DFT results

Formula, Space group, Case, Theory, Largest persistent d-electron local moment in the paramagnet [μ_B], max. instantaneous d moment [μ_B]
Ta2CrSe6, C2/m, -, PBEsol+DMFT, 2.943, 3.239
Ti2GaC MAX phase, P63/mmc, "W substituting for Ga, 1 in 8", PBEsol+DMFT, 0.109, 1.557
PtPdNi2, P4/mmm, "neutral point defect v_Pd, 32 atoms/cell", PBEsol+DMFT, 0.425, 1.067
La2NiN2, I4/mmm, -, PBEsol+DMFT, 0.000, 0.871